With HSE06, we obtain for Ni1 Os2 Pd1 Sn4 Ta4 (I-4, #82) (+3% biaxial strain parallel to (001), zero out-of-plane strain) a theoretical band gap of 0.77 eV.

With rVV10, we obtain for C<sub>4</sub>H<sub>6</sub>Te<sub>4</sub> (P2<sub>1</sub>/c, #14) (remark: doubtful: the cells may differ in a second way, such as a distortion that only some of them made, so their differences needn't come from the stated change) a bulk modulus of 20 GPa.

With HSE06, we obtain for Hg1 Mg4 Pb1 Se4 Te2 (Cm, #8) (+1.5% (010) biaxial strain) a longest distance from Te to its first shell of neighbours of 3.154 Å and a strain normal to the (010) plane of -1.678 %.

With HSE06, we obtain for As1 C2 Mn4 Ni1 (P-6m2, #187) (remark: doubtful) a lowest optical phonon at the zone centre (negative if imaginary) of 65.47 cm⁻¹.

Calculations on Ag1 Au3 In3 Pd2 (P-62m, #189) (at a pressure of 10 GPa) with LDA yield a density of states within about 0.2 eV of the Fermi level of 0.309 states/eV per atom.

With HSE12, we obtain for Rh2SiAs (Pmc21) a theoretical band gap of 0.00 eV.

Calculations on Mg2 Pb1 Se2 Sn1 Te2 (P3m1, #156) (-1% (0001) biaxial strain) with HSE06 yield a theoretical smallest direct gap of 1.982 eV, a median energy of the optical transitions of 4.585 eV, an energy relative to the unstrained cell of 1.256 meV/atom and a mean in-plane stress, positive in tension of -0.748 GPa.

With PBEsol, we obtain for Pt5NiAs (P4/mmm) a magnetic moment of 0.00 μB per atom.